Calculated properties

- ScZr4Os5 (space group C2/m), (100) surface: r²SCAN specific surface energy 2.72 J m⁻²
- calcium cobalt oxide (CaCo2O4) (space group #63): r²SCAN mean atomic volume 9.4 Å^3/atom
- Al2SrGeO6 (space group #12): r²SCAN incompressibility 123 GPa
- Zn4Sb2Te3 (space group P21212), (110) surface: r²SCAN+rVV10 (remark: may be polar) specific surface energy 0.49 J m⁻²
- ZnMgCu4Ge2O8 (space group #10), temperature: 300: r²SCAN c-axis lattice thermal conductivity at 300 K from the Boltzmann transport equation with r2SCAN 20.46 W/m-K
- Mg2AlSi2 (space group P-3m1): r²SCAN magnetic moment per atom 0.00 μB/atom
- Sc2NbRu3 (space group Cmmm): r²SCAN photon-energy span of the hyperbolic band 0.00 eV, chroma √(a*² + b*²) 2, color coordinate L* 79, a* (+ red, − green) 1, CIELAB yellow-blue coordinate b* 1, lowest of the three principal plasma energies 4.69 eV
- CaCu2Ga8 intermetallic (space group #139), (116)-oriented surface: r²SCAN electron work function 4.36 eV
- Al4Ge3O12 (space group #12), temperature: 300: HSE06 lattice part of the thermal conductivity parallel to c at 300 K (Boltzmann transport theory, HSE06 hybrid DFT) 16.97 W/m-K
- LiGeN (space group R3m): HSE06+D3 mean atomic volume 12.0 Å^3/atom
- CsCl-type TcV: r²SCAN formation energy -0.45 eV/atom
- LaBi2Te4I (space group R3m), (0001) surface, another cut: r²SCAN+rVV10 specific surface energy 0.16 J m⁻²
- HfFe6Sn6 (space group P6/mmm): r²SCAN ρ 9.19 g/cm³, energy relative to competing phases 65 meV atom⁻¹, crystal binding energy relative to isolated atoms 4.14 eV/atom, DOS at the Fermi level 0.25 per eV per atom
- dysprosium nickel aluminum germanide (Dy3NiAl3Ge2) (space group #189): r²SCAN mean atomic volume 19.1 Å^3/atom
- lithium molybdenum fluoride (LiMoF4) (space group #14), temperature: 300: r²SCAN+U+rVV10 four-phonon scattering fraction for heat-carrying modes at 300 K from the Boltzmann transport equation with r2SCAN+U 13.6 %, MFP above which phonons contribute half of κ_L at 300 K from the Boltzmann transport equation with r²SCAN+U 6.1 nm
- calcium hafnium hydride (CaHfH4) (space group #141): r²SCAN incompressibility 92 GPa